Simulation summary

Compound; Space group; Case; Theory; Result
TiMoFe; Imma; -; DFT (PBEsol); density of states within about 0.2 eV of the Fermi energy 1.049 states/eV per atom
MnAl6Sn2; P-62m, hexagonal; -; r²SCAN+rVV10; net spin moment 0.08 μB per atom
PbSiGe2; Pmm2, orthorhombic; -; DFT (PBEsol); formation energy 0.24 eV/atom
L1₂-ordered Pt3Ag; -; +1% [110] uniaxial strain; EAM (force field); "energy difference ΔE with respect to the unstrained lattice 0.850 meV atom⁻¹; stress along the uniaxial loading direction (positive for tension) 1.763 GPa"